Computed values

Compound; Space group; Method; Result
SrPbCu4O6; No. 12; r²SCAN; "average nearest-neighbor distance around Sr (CN = 8) 2.642 Å; average nearest-neighbor distance around Pb (CN = 8) 2.674 Å"
Sr2AuAsO6; C2/m; HSE; average nearest-neighbor distance around Sr (CN = 8) 2.631 Å